[r2SCAN+rVV10] trigonal CdSn2SSe2 (P3m1, no. 156): shear modulus (VRH average) = 25.06 GPa, Hill-averaged Young's modulus = 66.03 GPa, single-crystal elastic constant C11 = 96.23 GPa, single-crystal elastic constant C12 = 44.78 GPa, single-crystal elastic constant C13 = 46.25 GPa, single-crystal elastic constant C33 = 77.83 GPa
[SevenNet-0 (machine-learned potential)] cubic MnZn3 (Pm-3m, no. 221) (remark: not the ground state): shear modulus (VRH average) = 18.82 GPa, Hill-averaged Young's modulus = 51.94 GPa, single-crystal elastic constant C11 = 89.81 GPa, single-crystal elastic constant C12 = 63.54 GPa, single-crystal elastic constant C44 = 23.94 GPa, VRH Poisson's ratio = 0.380
[DFT-PBEsol] Li3As (P63/mmc): shear modulus (VRH average) = 30.82 GPa, Hill-averaged Young's modulus = 72.08 GPa, single-crystal elastic constant C11 = 90.47 GPa, single-crystal elastic constant C12 = 19.94 GPa, single-crystal elastic constant C13 = 3.24 GPa
[PET-OMat-S (machine-learned potential)] rhombohedral ordered Ga0.5Al0.5As0.25Sb0.75 (R3m, no. 160): shear modulus (VRH average) = 30.35 GPa, Hill-averaged Young's modulus = 75.72 GPa, single-crystal elastic constant C11 = 95.60 GPa, single-crystal elastic constant C12 = 30.07 GPa, single-crystal elastic constant C13 = 23.54 GPa, single-crystal elastic constant C33 = 104.4 GPa